Computed values

rhombohedral LiSbSe2 (R-3m, #166), neutral selenium-site vacancy (VSe), 28-atom cell, from the pure elements
functional: TPSS
E_form: 1.79 eV